Computed values

C5H4CuN3O [Pnma] by HSE06 => computed electronic band gap 2.16 eV
Ca2Rh2Zn [Immm, No. 71] by r2SCAN => EFG tensor eigenvalue Vzz for Ca -2.91 ×10²¹ V/m², ηQ(Ca) 0.43, modulus of the calcium nuclear quadrupole coupling e²Qq/h 2.87 MHz, maximum calcium nuclear quadrupole resonance (NQR) frequency 0.604 MHz, EFG tensor eigenvalue Vzz for Rh -8.56 ×10²¹ V/m², ηQ(Rh) 0.48
SrCaAu2P2 [P-3m1] by r2SCAN => B/G 1.82, vl 4.19 km s⁻¹, vt 2.36 km s⁻¹, mean acoustic wave velocity 2.62 km s⁻¹, Debye temperature 279 K, glass limit of κ_lat 0.63 W/(m K)
FeMg2Sc6 [Amm2, No. 38] by r2SCAN => formation energy 0.05 eV atom⁻¹